Calculated properties

| crystal | space group | system | method | remark | defect formation enthalpy ΔH_f [eV] |
|---|---|---|---|---|---|
| tetragonal Ge2 Pt2 Y1 | P4/nmm, no. 129 | neutral C interstitial, 30-atom cell, from the pure elements | optB88-vdW | doubtful: it includes the strain energy of another functional's geometry | 2.67 |
| rhombohedral Al2 O6 Sn1 Zn1 | R3, no. 146 | neutral antisite Zn on the Al sublattice (site 2 of 2), 40-atom cell, from the pure elements | mBEEF | doubtful: it includes the strain energy of another functional's geometry | 6.40 |
| orthorhombic Au1 Ba2 Cu1 | Amm2, no. 38 | neutral vacancy on the Au sublattice, 24-atom cell, from the pure elements | r²SCAN | - | 1.87 |
| Sn6Ge7Si3 | Pm | neutral Sn vacancy (site 2 of 6), 32-atom cell, from the pure elements | r²SCAN | doubtful | 1.95 |